[r2SCAN+rVV10] monoclinic rubidium cobalt manganese oxide (RbCoMn3O8) in Cm, No. 8: shear modulus = 75 GPa, tensile modulus = 197 GPa
[HSE06] CsCdAs in Cmcm: calculated minimum direct energy gap = 0.81 eV
[r2SCAN with independent particles and HSE06's gap, where absorption reaches 1 per μm] monoclinic Ta2HfO6F2 in Cm, No. 8, gap: HSE06, wavelength: 589, thickness: 500 (remark: by direct transitions alone, 0.69 eV above the indirect gap): photon energy at which the absorption coefficient reaches 1 μm⁻¹ = 5.40 eV
[r2SCAN] cubic sodium molybdenum fluoride (NaMoF6) in Fm-3m, No. 225: maximum on-site magnetic moment = 0.52 μ_B, μ_0M_s = 0.08 T, magnetic energy difference ΔE = E_other − EFM (lowest-energy other order) = 0.0 meV per magnetic atom